{"compound": "Al substituting for Ti at the (113) twin boundary in C54 TiSi2", "system": "1.4 solute atoms per nm², with a the shortest axis and c the longest", "method": "RPBE", "remark": "not checked against measurements", "segregation energy at the most favourable site relative to the corresponding bulk TiSi2 site, negative if bound [eV]": -1.26}